First-principles data

r2SCAN+rVV10 gives orthorhombic SmGaSb2 (C222_1, no. 20) a colour CIELAB (L*) of 76, a colour CIELAB (a*) of 0.00, a colour CIELAB (b*) of -1 and a colour CIELAB (C*) of 1. r2SCAN+U+rVV10 gives monoclinic MnFeCl5 (C2/c, no. 15) a site moments (Mn) of 4.38 μB and a site moments (Fe) of -3.86 μB. r2SCAN+U gives monoclinic AgCuF3 (C2/c, no. 15) an electrons per atom (filled shells, Ag 4d) of 10, a band centre from the valence band top (filled shells, Ag 4d) of -0.48 eV, an electrons per atom (filled shells, Cu 3d) of 9.1, a band centre from the valence band top (filled shells, Cu 3d) of -3.41 eV, an electrons per atom (filled shells, F 2p) of 5.7 and a band centre from the valence band top (filled shells, F 2p) of -3.74 eV. DFT (r2SCAN) predicts that tetragonal Sc2Cu2In (P4/mbm, no. 127) has a volume of 17.9 Å³ per atom.